r²SCAN+rVV10 predicts that a Ga atom (in C2H7GaNO; bonded to O and N, and to 2 O of the surface) of the adsorbed product of the step O-Ga(NMe2)2* + H2O → O-Ga(NMe2)(OH)* + HNMe2 (earlier: Ga(NMe2)3 monomer binds at O-H and loses NMe2 as HNMe2) on amorphous InGaZnO$_4$ with 6.9 OH groups/nm² (at a coverage of 0.86/nm²) (remark: one small patch, and a learned potential made the glass; the surface is metastable, as it has a lower form; the product may have lower forms) has a Ga-O bond distance of 1.82 Å, a Ga-N bond distance of 2.01 Å, a length of the shortest bond from gallium to surface oxygen of 1.81 Å, a d$_{max}$(Ga–O_surf) of 1.88 Å and a height relative to the topmost heavy atom of the surface before adsorption of -0.4 Å.